Calculated properties

MACE-MPA-0 (machine-learned potential) predicts that TiAl3C3 (space group P63/mmc) (+2% biaxial strain in the (0001) plane, other dimensions held) has a strain energy E_s of 14.10 meV/atom and a ⟨σ_∥⟩ (tension positive) of 9.596 GPa.

WC gives Y2InGaO6 (space group R3, #146) (P = 12 GPa) a theoretical energy band gap of 3.0 eV.